Calculated properties

Co1 Fe2 P1 [I-4] by r²SCAN → largest atomic moment 2.73 μB, magnetisation 1.58 T, size of the spin polarisation at Fermi level 61 %, lead of parallel spins over the best other order 61 meV per magnetic atom
Ag2 Ba9 Se8 [R-3m], treated as non-magnetic by GGA-PBE → volume 36.0 Å³ per atom
In1 P1 S4 [I-4] by r²SCAN → density 3.04 g/cm³, energy above competing phases -7 meV/atom, cohesive energy 3.43 eV/atom [experiment: density 3.177 g/cm³ (tetragonal, calculated from X-ray cell)]
Ho2 Ni1 Pt7 [I4/mmm] by r²SCAN (remark: 4f levels left out) → calculated band gap 0.00 eV